Calculated properties

| Compound | Space group | System | Theory | Result |
|---|---|---|---|---|
| BaSrZrHfO6 | Pmmm | at 2.5 GPa | PBEsol | maximum first-shell bond length around strontium 2.918 Å; volume change -1.421 % |
| Sr2Zr2OSe5 | Amm2 | at 3 GPa | PBE | maximum first-shell bond length around strontium 3.547 Å; volume change -8.455 % |
| orthorhombic SrHgPBr | Pmm2, #25 | uniaxial [001] strain of +1% | PBE | maximum first-shell bond length around strontium 3.251 Å |
| monoclinic Sr$_2$RuNbO$_6$ | C2/m, #12 | biaxially strained by +0.8% in the (001) plane | PBEsol | maximum first-shell bond length around strontium 3.005 Å; strain perpendicular to the (001) plane -0.826 % |
| orthorhombic ordered SrCuSi$_{0.5}$Ge$_{0.5}$ | Pmm2, #25 | - | PBEsol | maximum first-shell bond length around strontium 3.352 Å |
| orthorhombic potassium strontium vanadate | Pnma, #62 | biaxially strained by +3% in the (100) plane | PBE | maximum first-shell bond length around strontium 2.768 Å; strain perpendicular to the (100) plane -1.494 % |
| orthorhombic STO | Amm2, #38 | - | PBE | maximum first-shell bond length around strontium 2.928 Å |
| orthorhombic SrPbHfTiO$_6$ | Pmm2, #25 | uniaxial [100] strain of -1.2% | PBEsol | maximum first-shell bond length around strontium 3.115 Å; mean lateral strain ε$_{lat}$ 0.376 % |
| orthorhombic SrAl$_2$HfO$_6$ | Imm2, #44 | uniaxial [100] strain of -3% | PBE | maximum first-shell bond length around strontium 2.497 Å; mean lateral strain ε$_{lat}$ 0.679 % |
| orthorhombic ordered SrHf$_{0.5}$Ti$_{0.5}$O$_3$ | Amm2, #38 | uniaxial [010] strain of -1.5% | PBEsol | maximum first-shell bond length around strontium 3.104 Å; mean lateral strain ε$_{lat}$ 0.391 % |
| orthorhombic Sr$_2$TiPbO$_6$ | Amm2, #38 | under 12 GPa pressure | PBE | maximum first-shell bond length around strontium 2.877 Å; volume change -9.589 % |
| orthorhombic SrCu$_2$O$_3$ | Cmmm, #65 | - | r2SCAN | maximum first-shell bond length around strontium 2.637 Å |